Formula; Case; Method; Remark; Result
SiOCH model surface of methylated a-SiO2 (2.8 Si-CH3/nm², 1.4 OH/nm²); "reaction O-[C3H9Si]* + RuCp2 → O-Ru(C5H5)* + [C3H9Si]C5H5 (RuCp2 = bis(cyclopentadienyl)ruthenium) at a full inhibitor layer of (dimethylamino)trimethylsilane (bound by SiMe3(NMe2) + H* → SiC3H9* + C2H7N; 0.7 per nm²), surface cell area 1.45 nm², p = 10 Pa"; transition-state theory on HSE06-D3(BJ)//r²SCAN+rVV10; "not checked against measurements; a higher saddle may lie on the way; from a constrained structure, not a true saddle; one patch of a glass that a learned potential made; the slab may have a lower form; with estimated vibrations"; common logarithm of the forward reaction rate coefficient (per second, from the adsorbed state) at 250 °C -24.4
amorphous Al2O3 with 7.2 OH per nm²; "reaction O-H* + WF6 → O-WF5* + HF at a full inhibitor layer of aniline (bound by aniline + OH* → C6H6N* + H2O; 4.5 per nm²), 1.11 nm² cell, gas at 10 Pa"; transition-state theory on HSE06-D3(BJ)//r²SCAN+rVV10; "not checked against measurements; a higher saddle may lie on the way; an unconfirmed saddle; one patch of a glass that a learned potential made; the slab has a lower form; with estimated vibrations"; common logarithm of the forward reaction rate coefficient (per second, from the adsorbed state) at 400 °C -9.0